monoclinic TlSn2Br5 (P2_1/c, no. 14) by r²SCAN+rVV10 -> volume 31 Å³ per atom
cubic Tm2O3 (thulium(III) oxide) (Ia-3, no. 206) by HSE06 -> density 9.14 g/cm³, energy above competing phases -649 meV/atom [observed: density 8.9 g/cm³]
rock-salt HfN (Fm-3m) by r²SCAN, intrinsic part, bands filled at 300 K -> spin Hall conductivity in r2SCAN -122 ħ/e S/cm, spin Hall conductivity in r2SCAN with the spin along its own flow 0 ħ/e S/cm
tetragonal FeIr8 (I4/mmm, no. 139) by PBEsol -> mean spin polarisation of a current that phonons alone scatter 7 %, largest spin polarisation along any direction of a current that phonons alone scatter 9 %, size of the mean spin polarisation of a current that phonons alone scatter 7 %, phonon-limited resistivity at 300 K along the best direction 13.07 μΩ cm
Cs6Lu8O12(O2)3 (P-1) by r²SCAN0 -> energy of formation -2.8 eV per atom
orthorhombic Be2GeO4 (Pnma, no. 62) by r2SCAN -> shear modulus 82 GPa, Young's modulus 201 GPa
Ca2Mg2(CN2)N2 (R-3m) by G₀W₀@r²SCAN -> theoretical least direct gap by G0W0 with spin-orbit coupling 4.76 eV, theoretical excess of the least direct gap over the band gap by G0W0 with spin-orbit coupling 0.09 eV
Ba4PdP2 (I-42d), temperature: 600, bands: hse06, carriers: electrons, doping: 19 by AMSET without the carriers' screening of phonons (r²SCAN's bands fitted to HSE06's, with spin-orbit coupling) -> mobility of electrons at 600 K by AMSET 18 cm²/(V s), mobility of electrons at 600 K by AMSET along the second-best axis 4 cm²/(V s), share of polar phonons in the pure crystal's scattering of electrons at 600 K 95 %, rate at which polar phonons scatter electrons in the pure crystal at 600 K 190.4 per ps, mobility with 10¹⁹ electrons per cm³ at 600 K by AMSET 18 cm²/(V s), conductivity with 10¹⁹ electrons per cm³ at 600 K by AMSET 28 S/cm
monoclinic SrMgZn2O4 (Cm, no. 8) by r2SCAN -> shear modulus 28.1 GPa, Young's modulus 77.5 GPa
orthorhombic Ac2Te3S2 (Cmmm, no. 65) by r2SCAN -> energy of formation -1.7 eV per atom
TlYSiO4 (Pnma), (010) surface by r2SCAN -> ionization potential 5.6 eV
MnFeB3 (Cmcm) by r2SCAN -> energy of formation -0.3 eV per atom
LiLuF4 (P-42c) by r2SCAN -> electronic permittivity 2.28, lowest optical vibration at Γ 69 cm⁻¹, highest vibration at Γ, with the longitudinal shift 569 cm⁻¹
rhombohedral Ge3Sb4Te3 (R3m, no. 160) by HSE06 -> theoretical least direct gap 0.59 eV
orthorhombic Cd2AsI (Pbam, no. 55) by r²SCAN+rVV10 -> lattice thermal conductivity in its best direction at 300 K by the Boltzmann equation in r2SCAN 0.97 W/(m K)
rhombohedral Pt5Al2O4(01-12) slab (R-3m, no. 166) by r2SCAN -> surface energy 1.7 J/m²
monoclinic BiCuO2 (C2/c, no. 15) by r²SCAN+U -> density 7.37 g/cm³, energy above competing phases 73 meV/atom
rock-salt neodymium monotelluride by r²SCAN+rVV10 -> ratio of the second-greatest to the greatest of the three principal plasma energies 1, share of sunlight that a flat surface absorbs 42 %, transmittance of daylight through a film 10 nm thick 79 %, plasmonic quality −ε1/ε2 at 633 nm 0.66, reflectance at 633 nm 39 %, contrast of the reflectance between polarisations at 633 nm 0 points
cubic Co2FeGa(210) slab (Fm-3m, no. 225) by r2SCAN -> work function 4.3 eV
rhombohedral PtHfS4 (R-3m, no. 166) by r²SCAN+rVV10 -> energy of formation -1.1 eV per atom
tetragonal ZnPtO2 (P-4m2, no. 115) by HSE06 -> theoretical band gap 0.8 eV
monoclinic LaDyTi2O5S2 (C2/m, no. 12) by HSE06 (remark: 4f levels left out) -> theoretical band gap 2.0 eV
tetragonal Ta5Sn2Si (I4/mcm, no. 140) by r²SCAN+rVV10 -> theoretical band gap 0.0 eV
tetragonal Ag2HgSnTe4(101) slab (I-4, no. 82) by r²SCAN+rVV10 -> surface energy 0.3 J/m²
cubic BaScInWO6 (F-43m, no. 216) by G₀W₀@r²SCAN -> theoretical least direct gap by G0W0, before the exciton 2.34 eV
LiCuTiO3 (R3c) by HSE06 -> electronic permittivity 5.41, lowest optical vibration at Γ -64 cm⁻¹, highest vibration at Γ, with the longitudinal shift 762 cm⁻¹
rhombohedral Be2Si4C5 (R3m, no. 160) by r2SCAN -> density 3.00 g/cm³, cohesive energy 5.96 eV/atom, states at Fermi level 0.054 per eV per atom
CaFeO3 (P21/m) by r2SCAN -> energy of formation -2.2 eV per atom
XeF2 (I4/mmm) by HSE06 -> theoretical band gap 4.2 eV
Mg2NiZnGeSi (Pmm2), (100) surface, no spin by r2SCAN -> work function 3.8 eV
trigonal Ca2PbS3 (P-3m1, no. 164) by r²SCAN+rVV10 -> mean mass of the heavier carrier 0.56 mₑ
orthorhombic GdNiO3 (gadolinium nickelate) (Pnma, no. 62) by r²SCAN+DMFT at 600 K -> resistivity's change with a tenth of the assumed scattering rate 24 %, paramagnet's electronic thermal conductivity at 600 K by DMFT 5.4 W/(m K)